Simulation summary

| Compound | Case | Method | Remark | Result |
|---|---|---|---|---|
| BuNH2 adsorbed on amorphous SiO2 with 2.1 OSiMe3 and 2.1 OH per nm² | coverage 0.69 per nm², intact | r2SCAN+rVV10 | distant slab atoms move, so it may depend on the cell's size; one small patch, and a learned potential made the glass; the surface is metastable, as it has a lower form | deformation energy of the surface 0.32 eV; distortion energy of the adsorbate, E_dist,ads 0.02 eV; E_int between the deformed adsorbate and surface -1.34 eV; nonlocal correlation contribution to the adsorption energy (dispersion) -0.38 eV |
| Mo(NtBu)2(NMe2)2 adsorbed on bare Mo(110) | coverage 0.65 per nm², intact | r2SCAN+rVV10 | at best metastable, as a reacted form is lower in r2SCAN+rVV10 | deformation energy of the surface 1.19 eV; distortion energy of the adsorbate, E_dist,ads 6.62 eV; E_int between the deformed adsorbate and surface -13.09 eV; nonlocal correlation contribution to the adsorption energy (dispersion) -1.77 eV |
| SiCl4 adsorption on AlN(0001) with F coverage of three quarters relative to the top Al atoms | coverage 1.00 per nm², intact | r2SCAN+rVV10 | the slab has an unscreened polarization field; at best metastable, as a reacted form is lower in r2SCAN+rVV10; a bond of the surface opens | deformation energy of the surface 2.21 eV; distortion energy of the adsorbate, E_dist,ads 2.86 eV; E_int between the deformed adsorbate and surface -6.55 eV; nonlocal correlation contribution to the adsorption energy (dispersion) -0.54 eV; change in zero-point energy upon adsorption 0.04 eV; ω_max of the adsorbate (harmonic) 732 1/cm |
| CO2 on β-Si3N4(0001) with surface coverages of 6.0 NH2/nm² and 6.0 NH/nm² | coverage 0.67 per nm², intact | r2SCAN+rVV10 | - | deformation energy of the surface 0.02 eV; distortion energy of the adsorbate, E_dist,ads 0.00 eV; E_int between the deformed adsorbate and surface -0.31 eV; nonlocal correlation contribution to the adsorption energy (dispersion) -0.14 eV; change in zero-point energy upon adsorption 0.02 eV; ω_max of the adsorbate (harmonic) 2402 1/cm |
| InMe3 adsorbed on hydroxylated monoclinic ZrO2(-111), with 4.5 bridging OH per nm² | coverage 0.75 per nm², intact | r2SCAN+rVV10 | a bond of the surface opens | deformation energy of the surface 0.50 eV; distortion energy of the adsorbate, E_dist,ads 0.59 eV; E_int between the deformed adsorbate and surface -2.50 eV; nonlocal correlation contribution to the adsorption energy (dispersion) -0.43 eV |
| AlMe3 adsorbed on zinc-blende ZnS(110), with one H2S for each top Zn, a third of them split into SH and H | coverage 0.82 per nm², intact | r2SCAN+rVV10 | - | deformation energy of the surface 0.10 eV; distortion energy of the adsorbate, E_dist,ads 0.26 eV; E_int between the deformed adsorbate and surface -1.32 eV; nonlocal correlation contribution to the adsorption energy (dispersion) -0.30 eV |
| adsorbed PCl3 on the hydroxylated (-111) surface of monoclinic HfO2, with 2.3 terminal and 2.3 bridging OH groups per nm² | coverage 0.76 per nm², intact | r2SCAN+rVV10 | at best metastable, as a reacted form is lower in r2SCAN+rVV10 | deformation energy of the surface 0.08 eV; distortion energy of the adsorbate, E_dist,ads 0.08 eV; E_int between the deformed adsorbate and surface -1.07 eV; nonlocal correlation contribution to the adsorption energy (dispersion) -0.42 eV; change in zero-point energy upon adsorption 0.02 eV; ω_max of the adsorbate (harmonic) 473 1/cm |
| CH4 adsorbed on bare anatase TiO2(101) | coverage 0.86 per nm², intact | r2SCAN+rVV10 | - | deformation energy of the surface 0.01 eV; distortion energy of the adsorbate, E_dist,ads 0.01 eV; E_int between the deformed adsorbate and surface -0.27 eV; nonlocal correlation contribution to the adsorption energy (dispersion) -0.12 eV; change in zero-point energy upon adsorption 0.04 eV; ω_max of the adsorbate (harmonic) 3156 1/cm |